Crystal	Symmetry	Case	Method	Remark	ΔE_sub [eV]
beta-FeB₄O₇	-	Mn substituting for Fe (MnFe), site fraction 1/4	DFT-HSE06	doubtful: it includes the strain energy of another functional's geometry	-0.93
Mo₃W₃Ta₂	Pmm2	Ti substituting for Mo (TiMo) (next to 4 Mo, 2 Ta and 2 W), site fraction 1/12	DFT-HSE06	-	0.05
Ag₂Ba₃	R3̄	La substituting for Ba (LaBa) (14-fold site), site fraction 1/18	MACE-MPA-0 (machine-learned potential)	-	0.37
FrRb4H5	Immm	Cl substituting for H (site 1 of 3), 1 in 15	DFT-PBEsol	-	-3.45
Al₂GaCu₃Se₆	C2	Co substituting for Al (CoAl) (site 1 of 3), site fraction 1/8	DFT-HSE06	-	1.56
RuCeSi₃	I4mm	Os substituting for Ru (OsRu), site fraction 1/5	PET-OMat-S (machine-learned potential)	-	0.27
Zn₂HgTe₃	Cc	Cu substituting for Zn (CuZn) (site 2 of 2), site fraction 1/12	DFT-HSE06	doubtful: it includes the strain energy of another functional's geometry	1.40
NiCoAs	F4̄3m	Mn substituting for Co (MnCo), site fraction 1/8	r2SCAN+rVV10	-	0.29
Ag₂Au₄Pd₅	P1̄	Cu substituting for Ag (CuAg), site fraction 1/6	DFT-PBEsol	-	0.06
Al₂Pt₃Zr	P6₃/mmc	Zn substituting for Al (ZnAl), site fraction 1/12	MACE-MPA-0 (machine-learned potential)	-	0.90
MoTi₃C₃N	R3m	O substituting for C (OC) (site 1 of 3), site fraction 1/12	DFT-HSE06	-	-3.16
Ru₅Ta₂As	Pbam	Ti substituting for Ta (TiTa), site fraction 1/8	r2SCAN+SOC	doubtful: it includes the strain energy of another functional's geometry	-0.37
FePdNi2N	P4/mmm	C substituting for N, 1 in 6	DFT-HSE06	doubtful: it includes the strain energy of another functional's geometry	1.01
cubic double perovskite WZnBa₂O₆	-	Ta substituting for W (TaW), site fraction 1/4	WC	doubtful: it includes the strain energy of another functional's geometry	-0.28
chalcopyrite InCuS₂	-	Hf substituting for In (HfIn), site fraction 1/8	DFT-r2SCAN	-	-0.84
Sn₃Cu₄Au	Pmm2	Ag substituting for Au (AgAu), site fraction 1/4	DFT-PBEsol	-	0.35
Ir₃TaLa₂Si₄	P4̄m2	Nb substituting for Ta (NbTa), site fraction 1/4	SevenNet-l3i5 (machine-learned potential)	-	-0.17
AuFr₄Br₃	Cmmm	Cu substituting for Au (CuAu), site fraction 1/4	DFT-r2SCAN	-	1.80
Zn₃AgAu₄Ba₂	C222	K substituting for Ba (KBa), site fraction 1/6	DFT-r2SCAN	-	1.48
Ge3N4	I41/amd	B substituting for Ge (4-fold site), 1 in 12	MACE-MPA-0 (machine-learned potential)	-	0.82
SnGa₄Sb₂Te	I4̄2m	Cl substituting for Te (ClTe), site fraction 1/4	DFT-r2SCAN	doubtful	0.61
B₇P₂As₃Sb₂	R3m	C substituting for B (CB) (next to 1 As and 3 P), site fraction 1/28	r2SCAN+rVV10	-	3.02
Ca5Y3S8	R-3m	Hf substituting for Ca (site 1 of 3), 1 in 10	SOGGA11	doubtful: it includes the strain energy of another functional's geometry	1.42
Pt₃VTiSi₅	P3m1	Fe substituting for Pt (Fe_Pt) (site 3 of 3), site fraction 1/9	PET-OMat-S (machine-learned potential)	-	-0.27
BaCa3Pd8	P3m1	Y substituting for Ca (next to 4 Ca and 12 Pd), 1 in 9	r2SCAN+SOC	-	-0.36
Al₂Zn₂La	I4/mmm	Ga substituting for Al (GaAl), site fraction 1/10	DFT-HSE06	doubtful: it includes the strain energy of another functional's geometry	-0.10
Pt3NiAl5	P3m1	Pb substituting for Al (site 4 of 5), 1 in 20	PET-OMat-S (machine-learned potential)	-	1.82
Sc5Al3N8	P2/m	C substituting for N (site 2 of 4), 1 in 16	DFT-HSE06	doubtful: it includes the strain energy of another functional's geometry	4.59
AgAuTiMg	F4̄3m	Li substituting for Ag (LiAg), site fraction 1/8	DFT-HSE06	-	0.01
Ag₇Pd₂	P6̄2m	Li substituting for Ag (LiAg) (13-fold site), site fraction 1/21	DFT-HSE06	-	-0.62
BaB₂GeO₆	R3̄	S substituting for O (SO), site fraction 1/24	vdW-DF-cx	doubtful: it includes the strain energy of another functional's geometry	3.90
HfCaGeO₅	C2/c	Cl substituting for O (ClO) (site 1 of 3), site fraction 1/20	r2SCAN+rVV10	-	4.54